r2SCAN gives Zr4N5 [I4/m] a V/N of 13.1 Å^3/atom.
r2SCAN+rVV10 shifted to the HSE06 gap gives scheelite-type NH4TcO4 a long-wavelength refractive index of 1.92, a clamped-ion dielectric permittivity ε(∞) of 3.70, a n(589 nm) of 1.98, a long-wavelength refractive-index anisotropy of 0.021, a birefringence at 589 nm of 0.022 and an Abbe number (νd) of 22.
r2SCAN+U gives MoMnLaCaO6 [Pc] a shear modulus of elasticity of 62.3 GPa, a modulus of elasticity of 164 GPa, a Poisson coefficient of 0.31, a ρ of 5.61 g/cm^3, a bulk modulus of elasticity of 147 GPa and a universal elastic anisotropy index of 0.12.
r2SCAN gives Ta3Sb2S6 [P63/mcm] a CIELAB lightness L* of 67, a color coordinate a* of 2, a yellowness (b*) of 4 and a chroma in the CIE L*a*b* colour space of 5.
r2SCAN+rVV10 gives LaTlFr2Cl6 [Fm-3m] a ΔHf of -2.27 eV per atom.
r2SCAN shifted to the HSE06 gap predicts that Ca2AgTeO6 [P1] has a refractive index at 589 nm at 28° to the c axis of 1.98, a refractive index along a* (λ = 589 nm) of 2.36 and a refractive index n along [010] at λ = 589 nm of 3.88.
r2SCAN with spin–orbit coupling gives SrB2H6 [R3m] a spin-orbit-induced spin splitting in the valence band of 0.00 meV and a conduction-electron spin splitting of 25 meV.
r2SCAN gives AgNO3 [R3c] a basal-plane hole effective mass of 3.3 m₀ and a hole effective mass along the c axis of 40 m₀.
r2SCAN gives K2LiPdF6 [I4/mmm] a ΔHf of -2.52 eV per atom.
r2SCAN shifted to the HSE06 gap predicts that NpCdRa2O6 [Fm-3m] has a long-wavelength refractive index of 2.09, a clamped-ion dielectric permittivity ε(∞) of 4.37, a n(589 nm) of 2.15, an Abbe number (νd) of 26, a direct absorption onset at α = 1 μm⁻¹ of 4.14 eV and a calculated absorption onset energy minus bandgap of 0.45 eV.
r2SCAN+rVV10 predicts that C10H17BN4O5 [P2_1] has an avg. Bader charge (C) of 0.65 e, an avg. Bader charge (H) of 0.18 e, an avg. Bader charge (B) of 2.00 e, an avg. Bader charge (O) of -1.20 e and an avg. Bader charge (N) of -1.37 e.
r2SCAN predicts that ZrIrAl [Pnma] has a resistivity × MFP, worst axis of 25.2 ×10⁻¹⁶ Ω m².
r2SCAN predicts that Co2Ti3Zr4 [C2/m] has a first-neighbor distance r(Ti–Co) of 2.37 Å, a first-neighbor distance r(Zr–Co) of 2.54 Å and a first-neighbor distance r(Zr–Ti) of 3.03 Å.
r2SCAN+U predicts that WPaFe2O8 [I-4m2] has a 5d orbital population per W atom (occupied states) of 2.9, a mean energy of the filled tungsten 5d states measured from the valence band edge of -5.84 eV, a 2p orbital population per O atom (occupied states) of 4.9 and a mean energy of the filled oxygen 2p states measured from the valence band edge of -3.93 eV.
r2SCAN with spin–orbit coupling predicts that Zn2CuF8 [P-1] has a MAE per unit volume of 0.061 MJ/m³ and a magnetic anisotropy energy (MAE) of 0.047 meV per magnetic atom.
r2SCAN gives AlGa2Zr [I-4m2] a Zr 4d partial density of states at the Fermi level per eV per Zr atom of 0.61, a Ga 4s partial density of states at the Fermi level per eV per Ga atom of 0.017, a Ga 4p partial density of states at the Fermi level per eV per Ga atom of 0.13 and an Al 3p partial density of states at the Fermi level per eV per Al atom of 0.13.
r2SCAN gives NpBeBaN3 [P-1] an electron effective mass of 1.00 m₀.
r2SCAN+rVV10 gives InTi3Se6 [R-3] a resistivity × MFP, worst axis of 227 ×10⁻¹⁶ Ω m².
r2SCAN predicts that PdIr2Fe [R-3m] has a V/N of 13.9 Å^3/atom.
r2SCAN gives ZnAuHf4C2 [P-6m2] a C11 of 284 GPa, a C12 of 93.0 GPa, a C13 of 83.3 GPa, a C33 of 248 GPa and a C44 of 59.9 GPa.
r2SCAN+rVV10 predicts that InMnLaTe3 [Cmcm] has a principal EFG component Vzz at the La site of 4.00 ×10²¹ V/m², a η of the EFG at La of 0.04, a modulus of the lanthanum nuclear quadrupole coupling e²Qq/h of 19.9 MHz, a highest zero-field quadrupole resonance frequency of the La nuclei of 4.27 MHz, a principal EFG component Vzz at the Mn site of -1.85 ×10²¹ V/m² and a η of the EFG at Mn of 0.01.
r2SCAN+rVV10 predicts that B3N3H3F3 [R-3c] has a modulus of the nitrogen nuclear quadrupole coupling e²Qq/h of 1.79 MHz, a highest zero-field quadrupole resonance frequency of the N nuclei of 1.77 MHz, a principal EFG component Vzz at the H site of 3.66 ×10²¹ V/m², a η of the EFG at H of 0.11, a modulus of the hydrogen nuclear quadrupole coupling e²Qq/h of 0.253 MHz and a highest zero-field quadrupole resonance frequency of the H nuclei of 0.197 MHz.
r2SCAN gives Al3Ba2Si2 [C2/m] a C44 of 18.5 GPa, a C55 of 24.7 GPa, a C66 of 42.7 GPa, a C15 of -9.4 GPa, a C25 of 1.5 GPa and a C35 of -9.8 GPa.
r2SCAN+rVV10 shifted to the HSE06 gap gives KNa2AgCl4 [Cmcm] an index of refraction for a-polarized light (589 nm) of 1.68, a refractive index n along [010] at λ = 589 nm of 1.69 and a refractive index for 589 nm light polarised parallel to the c-axis of 1.67.